DFT results

When Mg at the Σ5 (210)[001] symmetric tilt grain boundary in fcc Cu (substituting on the most compressed Cu site, one solute atom per 0.86 nm²) is calculated with DFT (r2SCAN) (remark: this method missed its lab check), the impurity segregation energy with respect to the substitutional position in bulk Cu (negative = attractive) is 0.04 eV.